Computed values

Formula & Case & Method & E_strain [meV atom⁻¹] & Mean in-plane stress (negative in compression) [GPa] \\
\hline
cubic KTO & -3.6% equibiaxial strain in (001) & PET-OMAD-S (machine-learned potential) & 55.80 & -21.54 \\
CuAu-I Ga0.5Al0.5As & +1.2% equibiaxial strain in (110) & PET-MAD-S 1.6 (machine-learned potential) & 2.059 & 1.208 \\